At the hybrid DFT (HSE06) level, a lead substitutional on aluminum (Pb_{Al}) in alpha-Al₂O₃ [R3̄c] (q = +1) shows a Pb–O distance to the 3 nearest O neighbors of 2.01 angstrom, a stretching force constant between lead and each of its 3 nearest oxygen atoms of 17.0 eV/Å², a lead–oxygen separation for the 4th to 6th closest neighbouring oxygen atoms of 2.18 angstrom and a k_stretch(Pb–O) for the 4th–6th nearest O of 6.9 eV/Å².
At the hybrid DFT (HSE06) level, Pb on Mg's site in MgO [Fm-3m] (neutral) shows a Pb–O distance to the 6 nearest O neighbors of 2.30 angstrom and a stretching force constant between lead and each of its 6 nearest oxygen atoms of 5.6 eV/Å².